When ordered CdTe0.5Se0.5(112) surface (P-4m2) is calculated with r²SCAN+rVV10, the ionization energy is 5.7 eV.
We ran r²SCAN on Nowotny–Juza LiCdP(110) surface and found that its ionization energy is 4.4 eV.
We ran r²SCAN on lanthanum yttrium oxide(111) surface (Ibca) and found that its ionization energy is 5.1 eV.
When Cs4InI5(130) surface (I4) is calculated with r²SCAN+rVV10, the ionization energy is 4.8 eV.
When Cs2Ni3S4(001) surface (Fmmm) (no spin) is calculated with r²SCAN, the ionization energy is 2.6 eV.
We ran r²SCAN on EuSnI4(001) surface (P2_1) and found that its ionization energy is 4.1 eV.
When aluminium selenide(010) surface (Cc) is calculated with r²SCAN, the ionization energy is 6.0 eV.
We ran r²SCAN on α-stannous tungstate(010) surface and found that its ionization energy is 5.3 eV.